bare Ta(110) slab, surface Ta atom (bonded to 10 Ta, and to F and Cl of the adsorbate; level with the adsorbate-free surface's top heavy atom; one of 2 alike) beside reacted ClF3 (split into Cl (on Ta) and 3 × F (on Ta)), adsorbate coverage of 0.81 per nm² by r2SCAN on r2SCAN+rVV10 geometries (remark: other products may be lower) → Bader charge of Ta (ground state) 0.34 e, Bader charge of Ta (with the core hole, counting its charge) -0.33 e, range of the initial-state Ta 4f7/2 shifts over the like atoms (highest less lowest) 0.08 eV
a-Ga-Zn-O (cation ratio Ga:Zn = 2:1), Zn atom (bonded to 4 O; 3.81 Å from the defect) at an O vacancy (charge 0; the missing O was bonded to 2 Ga and 1 Zn; nearest metals Ga at 1.7 Å, Zn at 1.7 Å, Ga at 2.4 Å, Ga at 3.2 Å and Ga at 3.5 Å) by LAK on r2SCAN geometries (remark: such values missed their lab check; a learned potential made the glass) → quadrupole coupling C_Q of ⁶⁷Zn 17.0 MHz
acetic acid adsorbed on bare diamond(100), with symmetric dimers (2×1), non-dissociative adsorption, θ = 0.99 nm⁻² by ωB97M-V//r2SCAN+rVV10 (remark: the same calculation in r2SCAN+rVV10 missed its lab check; at best metastable, as a reacted form is lower in r2SCAN+rVV10) → adsorption energy (negative if bound) -2.15 eV
VSi2 (P6222), interstitial H next to a vacancy of V by r²SCAN → relaxation volume (243-site supercell) 0.1 Å³, distance from the defect atom to the nearest V atom 1.72 Å, distance from the H defect atom to the center of the vacant site 1.55 Å, Bader charge of the H defect atom -0.56 e
alpha-alumina, aluminum interstitial, net magnetization 1 μB (q = 0), 0 μB (q = -1), metastable geometry for q = 0 by HISS (remark: such values missed their lab check) → emission width at 0 K (hole capture at charge -1) 0.67 eV
a-In-Zn-O (cation ratio In:Zn = 1:2), H atom (neighbours Zn at 1.60 Å (which has 3 O), Zn at 1.73 Å (3 O), Zn at 2.19 Å (3 O); nearest O at 2.42 and 2.63 Å) at an O vacancy holding one H (charge -1; as H on metal; the missing O was bonded to 4 Zn; nearest metals Zn at 1.7 Å, Zn at 1.7 Å, Zn at 1.9 Å, Zn at 2.3 Å and Zn at 3.2 Å) by LAK on r2SCAN geometries (remark: such values missed their lab check, which had only other elements; a learned potential made the glass; it may ionize in a larger cell; metals trap two of the electrons, and in HSE06 such forms are almost never as stable as charge +1) → quadrupole coupling C_Q of ²H 0.058 MHz, field-gradient asymmetry η 0.76
titanium nitride (Fm-3m), (100) cleavage through a layer of interstitial O, 2.79 O/nm² (1 per 4 in-plane primitive cells), charge-neutral cell, cleaved between planes 2.12 Å apart, Ti and N in the outermost layer of both faces by r²SCAN (remark: not checked against measurements) → change in the rigid work of separation per O atom (from the pure crystal's) -2.29 eV, peak traction (in rigid separation) 18.2 GPa, relative change in the peak traction (from the pure crystal's) -43.3 %
bare monoclinic HfO2(001), N atom (in C6H16NSi; bonded to 2 C and Si) of reacted SiH3(NiPr2) (split into C6H16NSi (on Hf and O) and H (on Hf)), coverage 0.95 per nm² by PBEsol ΔSCF on r2SCAN+rVV10 geometries (remark: its lab check passed, but had no case like this; the surface is metastable, as it has a lower form; other products may be lower) → core-level N 1s binding energy (from the vacuum level of the adsorbate-free surface, calibrated to one measured line) 403.93 eV
diamond cubic silicon (Fd-3m), substitutional boron complexed with substitutional selenium, charge 0, spin 1/2, about Cs symmetry, nucleus: Si with 4 Si at 2.36 Å, 8.07 Å from the atom with the most spin, mean of 2 alike by r2SCAN on HSE06 geometries (remark: probably depends on the cell's size) → net spin on the atom (in its Voronoi cell) 0.006 electrons
transition state of the gas-phase abstraction Rh(MeCp)(chd) + F → Rh(cyclo[C(CH2)CHCHCHCH])(chd) + HF, doublet path; chd: 1,3-cyclohexadiene by ωB97X-D3(BJ) → C-H distance (breaking bond) 1.37 Å, C-H Mayer bond order (breaking bond) 0.53, F-H distance (forming bond) 1.17 Å, F-H Mayer bond order (forming bond) 0.44
a-In-Ga-O (cation ratio In:Ga = 1:5), O atom (bonded to 2 In and 2 Ga at 1.89 to 2.29 Å), quenched sample no. 6, free of defects by r2SCAN with semicore states (remark: such values missed their lab check; a learned potential made the glass) → quadrupole coupling C_Q of ¹⁷O -2.10 MHz
a-Ga2O3, O atom (of a hydroxyl; neighbours Ga at 1.86 Å (which has 4 O), Ga at 1.97 Å (5 O); H at 0.968 Å; 0.97 Å from the defect) at interstitial H (charge -1; as a hydroxyl; nearest metals Ga at 2.4 Å, Ga at 2.4 Å, Ga at 2.9 Å, Ga at 3.3 Å and Ga at 3.4 Å) by HSE06 on r2SCAN geometries (remark: such values missed their lab check; a learned potential made the glass; metals trap two of the electrons; includes a lasting rearrangement of the glass) → quadrupole coupling C_Q of ¹⁷O 7.46 MHz, field-gradient asymmetry η 0.73
reaction Pt(CH3)3(Cp)* + H* → Pt(CH3)3* + CpH* on Pt(111) by harmonic transition-state theory on optB88-vdW//rev-vdW-DF2 (remark: the same calculation in rev-vdW-DF2 missed its lab check on barriers; only an estimate, as no saddle converged) → log10 of the forward rate constant in s⁻¹ (200 °C, per site at unit coverages) 6.6, log10 of the forward rate constant in s⁻¹ (300 °C, per site at unit coverages) 7.9, log10 of the forward rate constant in s⁻¹ (400 °C, per site at unit coverages) 8.8, log10 of the backward rate constant in s⁻¹ (300 °C, per site at unit coverages) -10.2
Ga_i near the a-HfO2/a-InGaZn4O7 interface, z = 0.1 Å into a-HfO2 (z = 0 at interface 2), nearest bonded atoms 5 O at q = +3 and 5 O at q = +1 by r²SCAN (remark: one site in one model; one charge is only metastable; the same calculation in HSE06 missed its lab check) → transition level above valence band of amorphous InGaZn4O7 (+3/+2) 3.14 eV, transition level above valence band of amorphous InGaZn4O7 (+3/+1) 2.22 eV
the reaction SiHCl3* → SiHCl2* + Cl* on Si-terminated PtSi(011) (axes b < a < c) precovered with 6.3 Cl per nm², 1.58 nm² cell by rev-vdW-DF2 (remark: not checked against measurements; the layer rearranges into a higher form than its reference, and a lower one may exist) → reaction energy (each species adsorbed separately) 0.82 eV
gaseous Y(MeCp), name: (methylcyclopentadienyl)yttrium by binary-encounter-Bethe (BEB) theory on G0W0 levels//ωB97X-D3(BJ) (remark: not checked against measurements; a ground state's spin is unsure) → electron-impact ionization rate coefficient (Maxwellian electrons, kT = 2 eV) 5.8e-15 m³/s, electron-impact ionization rate coefficient (Maxwellian electrons, kT = 3 eV) 2.1e-14 m³/s, electron-impact ionization rate coefficient (Maxwellian electrons, kT = 5 eV) 6.9e-14 m³/s, electron-impact ionization rate coefficient (Maxwellian electrons, kT = 10 eV) 2.2e-13 m³/s
gallium antimonide (F-43m), under uniaxial strain perpendicular to (110), in-plane lattice parameters fixed by RPBE (remark: not checked against measurements) → ideal strength in uniaxial strain (first peak of the true stress) 8.20 GPa, engineering tensile strain at the peak stress 24 %
α-gallium nitride, beryllium replacing gallium complexed with manganese replacing gallium, charge +1, spin 1, about Cs symmetry, nucleus: Ga with 4 N at 1.93 to 2.01 Å, 3.2 Å from the atom with the most spin, mean of 2 alike by HSE06 (remark: the isotropic part lacks core polarization) → isotropic ⁶⁹Ga hyperfine coupling a 22.0 MHz, axial ⁶⁹Ga hyperfine coupling b (A∥ = a + 2b) 1.87 MHz
gaseous TeCl(NMe2), name: chloro(dimethylamido)tellurium by B2GP-PLYP-D3(BJ)//ωB97X-D3(BJ) (remark: not checked against measurements; the ion is at best metastable) → adiabatic ionization energy 7.81 eV
WSi2 (I4/mmm), W on Si's site paired with one Si vacancy by PBEsol (remark: the same calculation in r2SCAN missed its lab check on diffusion in compounds; a lower path may exist; may not be converged with the cell's size) → activation energy of diffusion, formation plus migration (along c, stoichiometric crystal at 300 °C) 8.31 eV
the reaction Ru(cymene)(chd)* → Ru(chd)* + cymene* on Ru(10-15) precovered with 11.8 H per nm², 1.69 nm² cell, chd: 1,3-cyclohexadiene, cymene: p-cymene by harmonic transition-state theory on optB88-vdW//rev-vdW-DF2 (remark: the same calculation in rev-vdW-DF2 missed its lab check on clean surfaces' barriers; the barrier may be far too high, as the path may not begin at the reactant's lowest pose; the barrier may be far too high, as the top wasn't joined to the reactant; no saddle, as the path falls straight to the products; may be too fast, as any rise to the separated fragments isn't counted) → log10 of the reaction probability per collision from the gas (300 °C, if the layer doesn't block it) 0.0
molybdenum disulfide (P6_3/mmc), 2H structure, (10-10)[-12-10] shear strain applied, other strain components free to relax by rev-vdW-DF2 (remark: past the first instability in r2SCAN+rVV10) → true shear stress (at 17.5% shear strain) 10.3 GPa, true shear stress (at 19.2% shear strain) 10.4 GPa, true shear stress (at 21% shear strain) 10.4 GPa, true shear stress (at 22.8% shear strain) 10.3 GPa, true shear stress (at 24.5% shear strain) 9.96 GPa
aluminum (Fm-3m), randomly distributed substitutional Ta on Al sites, 5.8 for every 100 atomic sites of the perfect crystal by r2SCAN on PBEsol geometries → density of states at the Fermi level 0.38 states/(eV atom)
β-ZrF4(100) decorated with a single ZrF4 unit, ligand transfer F* + Si(CH3)4 → CH3* + SiF(CH3)3, which hands CH3 to the added Zr atom (originally bonded to 6 F), lateral cell area of 1.54 nm² by ωB97M-V//r2SCAN+rVV10 (remark: not checked against measurements) → adsorption energy before reaction (negative if bound) -0.48 eV, reaction energy (from the separated reactants to the separated products) 0.78 eV, reaction energy (from the separated reactants to the adsorbed products, before desorption) -0.14 eV, desorption energy of the gaseous product 0.92 eV
the gas-phase ligand exchange Ti(CH3)CpCl2 + Al(CH3)3 → Ti(CH3)2CpCl + Al(CH3)2Cl by CCSD(T)//ωB97X-D3(BJ) (remark: not checked against measurements) → reaction enthalpy at 298 K 15.3 kJ/mol
tantalum nitride (P-6m2), Fe solute, chemical-potential range limited by precipitation of the pure elements or by vacancies forming spontaneously, without other compounds as competing phases by PBEsol on r2SCAN geometries (remark: the same calculation in r2SCAN missed its lab check) → equilibrium activation energy of diffusion by Ta vacancies, from its most stable site (Ta-rich) 6.54 eV, equilibrium activation energy of diffusion by Ta vacancies, from its most stable site (N-rich) 3.87 eV
amorphous In-Zn oxide (In:Zn = 2:1), O atom (bonded to 3 In and 1 Zn; 3.60 Å from the defect) at an O vacancy holding one H (charge +1; as H on metal; the missing O was bonded to 3 In; nearest metals In at 1.7 Å, In at 2.0 Å, In at 3.3 Å, Zn at 3.5 Å and In at 3.6 Å) by r²SCAN (remark: such values missed their lab check; a learned potential made the glass; includes a lasting rearrangement of the glass) → quadrupole coupling C_Q of ¹⁷O -2.46 MHz, field-gradient asymmetry η 0.31
gas-phase dissociation V(tBu)Cl3⁻ (rearranged) → VCl3 + tBu⁻ by ωB97M-V//ωB97X-D3(BJ) (remark: not checked against measurements) → dissociation energy at 0 K 5.04 eV
rutile TiO2 (P42/mnm), Rh on Ti's site, charge +1, spin 1, about Cs symmetry, nucleus: Ti with 6 O at 1.82 to 2.16 Å, 3.66 Å from the atom with the most spin, mean of 2 alike by DD-PBE0 on HSE06 geometries (remark: hardly checked against measurements for such a metal) → isotropic ⁴⁷Ti hyperfine coupling a 0.40 MHz, axial ⁴⁷Ti hyperfine coupling b (A∥ = a + 2b) -0.35 MHz
amorphous SiO2 with 4.1 OH per nm², N atom (in a molecule with no bond to the surface; bonded to 2 C and Ta; one of 4 alike) of intact adsorbed Ta(NMe2)5, coverage 0.69 per nm² by r2SCAN ΔSCF on r2SCAN+rVV10 geometries (remark: not checked against measurements; one small patch, and a learned potential made the glass; the surface is metastable, as it has a lower form; at best metastable, as a reacted form is lower) → core-level N 1s binding-energy shift (relative to N bonded to 2 C and Ta in gaseous Ta(NMe2)5, a mean over 4 such atoms) -0.03 eV, initial-state part of the N 1s shift (relative to N bonded to 2 C and Ta in gaseous Ta(NMe2)5, a mean over 4 such atoms) 0.65 eV, final-state (screening) part of the N 1s shift (relative to N bonded to 2 C and Ta in gaseous Ta(NMe2)5, a mean over 4 such atoms) -0.68 eV
SiHSiH adsorbed on Rh(100) by RPBE//rev-vdW-DF2 (remark: the same calculation in rev-vdW-DF2 missed its lab check; an adsorbate has partly split) → formation energy (against SiH4(g) and H2(g)) -4.19 eV
argutite (germanium dioxide), iron replacing germanium, net magnetization 2 μB (q = 0), 3 μB (q = -1), metastable geometry for q = -1 by HISS (remark: a lower electronic state was found; such values missed their lab check) → vertical emission energy if radiative (electron capture at charge 0) 1.82 eV, vertical photoionization energy (electron release from charge -1) 4.24 eV, vertical emission energy if radiative (hole capture at charge -1) 0.80 eV, vertical photoionization energy (hole release from charge 0) 3.22 eV